Within DFT (r2SCAN), a LiN4Si6(010) slab (Cc) is found to have a surface energy γ of 1.34 J m-2. a Ba2Gd7Sb5Te4(001) slab (I4/mmm) was studied in DFT (r2SCAN), where its surface energy γ equals 0.27 J m-2. a Hf2NZr6(10-11) slab (P-3m1) was studied in DFT (r2SCAN), where its surface energy γ equals 1.97 J m-2. a Ba2CeO6Pb(11-2) slab (P2_1/c) was studied in DFT (r2SCAN), where its surface energy γ equals 0.90 J m-2.